Simulation summary

When N2H4* → 2 NH2* on Mo(110) is calculated with r2SCAN+rVV10//rev-vdW-DF2 (remark: not checked against measurements), the ΔE_rxn (species adsorbed separately) is -2.78 eV.

When the reaction RuCp(CO)* → Ru(CO)* + (Cp)* on Ru(10-15) is calculated with r2SCAN+rVV10//rev-vdW-DF2 (remark: this method puts whole depositions too far uphill), the ΔE_rxn (species adsorbed separately) is 0.20 eV.